DFT results

| Crystal | Symmetry | Case | Method | Remark | Result |
|---|---|---|---|---|---|
| MgHfCu4 | F-43m | substitutional platinum impurity at the copper site (Pt(Cu)), 1 of 16 replaced | LDA | doubtful: it includes the strain energy of another functional's geometry | substitution energy -1.35 eV |
| SrVCoP2 | I-4m2 | - | GGA-PBEsol | - | lowest zone-center optical phonon frequency (negative if imaginary) 115.3 cm-1 |
| SrBiO3 | R-3 | (11-20) surface, 6.1 Å film | HSE | - | calculated E_g^dir 2.291 eV |
| MgRhCoSi | F-43m | neutral cobalt on the magnesium site (Co(Mg)), cell size N_atoms = 32 | r²SCAN | - | N(E) within ~0.4 eV of E_F 0.387 states/eV per atom; electron spin polarization in an energy window around E_F 30.29 %; total magnetic moment per cell 7.601 Bohr magnetons; maximum site-projected spin moment 2.095 Bohr magnetons |